Simulation summary

dielectric-dependent PBE0 run on amorphous Hf0.6Al0.4O1.8 on Si (remark: a learned potential made the glass; this method failed its lab check) finished: theoretical insulator gap = 6.584 eV
dielectric-dependent PBE0 run on film of a-Ti0.9La0.1O1.95 on 4H-SiC (remark: a learned potential made the glass) finished: theoretical insulator gap = 4.752 eV